First-principles data

formula & space group & lab value & functional & result \\
\hline
Pt2Bi5 & C2/c & - & r2SCAN+rVV10 & mass per unit volume 12.62 g/cm^3; decomposition energy (negative if stable) 53 meV per atom; crystal binding energy relative to isolated atoms 3.75 eV per atom; density of states at the Fermi energy 0.45 per eV per atom \\
CaZnGe & P63/mmc & - & r2SCAN & mass per unit volume 4.57 g/cm^3; decomposition energy (negative if stable) -71 meV per atom; crystal binding energy relative to isolated atoms 3.10 eV per atom; density of states at the Fermi energy 0.09 per eV per atom \\
NdMg5Ni & Cmcm & - & r2SCAN & mass per unit volume 3.53 g/cm^3; decomposition energy (negative if stable) 7 meV per atom; density of states at the Fermi energy 0.39 per eV per atom \\
gadolinium oxyhydride (GdHO) & F-43m & - & r2SCAN & mass per unit volume 7.49 g/cm^3; decomposition energy (negative if stable) -42 meV per atom; crystal binding energy relative to isolated atoms 5.47 eV per atom \\
silver sulphide (Ag2S) & Cmcm & Ag2S (P21/c): cohesive energy 3.03 eV per atom (heats of formation); Ag2S (argentite/acanthite): density 7.3 g/cm³ & r2SCAN & mass per unit volume 6.73 g/cm^3; decomposition energy (negative if stable) -46 meV per atom; crystal binding energy relative to isolated atoms 3.01 eV per atom \\
Ti(SeO3)2 & P21/c & - & r2SCAN & mass per unit volume 3.94 g/cm^3; decomposition energy (negative if stable) -55 meV per atom; crystal binding energy relative to isolated atoms 4.61 eV per atom \\
1144-type CsSrFe4As4 & - & - & r2SCAN & mass per unit volume 5.59 g/cm^3; decomposition energy (negative if stable) 23 meV per atom; crystal binding energy relative to isolated atoms 3.76 eV per atom; density of states at the Fermi energy 0.57 per eV per atom \\
Sn7VO16 & R-3 & - & r2SCANh & mass per unit volume 7.37 g/cm^3; decomposition energy (negative if stable) 127 meV per atom \\